Simulation summary

formula, space group, system, method, remark, energy relative to the I4̄2d ordering [meV/atom]
LiAlO2, Cm, -, DFT-HSE06, -, 103.7
AlCuSe₂, "R3m, No. 160", -, PBEsol0, doubtful: it includes the strain energy of another functional's geometry, 107.4
As₂GeZn, "Ama2, No. 40", -, PET-OMAD-S (machine-learned potential), -, 27.59
AgInSe₂, "Pmn2₁, No. 31", -, DFT-HSE06, doubtful: it includes the strain energy of another functional's geometry, 75.56
AlCuTe₂, "Ama2, No. 40", -, DFT-PBEsol, -, 34.32
AsGa₂Sb, "Aem2, No. 39", -, DFT-HSE06, doubtful: it includes the strain energy of another functional's geometry, 2.620
Al₂AsP, "P4̄m2, No. 115", -, SevenNet-0 (machine-learned potential), -, 2.278
AlCuS₂, "Cm, No. 8", -, DFT (LDA), doubtful: it includes the strain energy of another functional's geometry, 110.7
As₂HgSn, "Cm, No. 8", -, DFT-PBEsol, -, 38.91
CuInS₂, "Fdd2, No. 43", I4̄-type ordering, DFT-PBEsol, -, 0.000
As₂SnZn, "Amm2, No. 38", -, DFT-HSE06, doubtful: it includes the strain energy of another functional's geometry, 49.37
GaPd₂SbTi₂, "Pmn2₁, No. 31", -, PET-OMat-S (machine-learned potential), -, 8.873
CdSnP2, P-4m2, -, SevenNet-0 (machine-learned potential), -, 7.564
In₂SeSn, "Pmm2, No. 25", -, DFT-HSE06, doubtful: it includes the strain energy of another functional's geometry, 30.50
MgHgTe2, Pmn21, -, SevenNet-0 (machine-learned potential), -, -7.921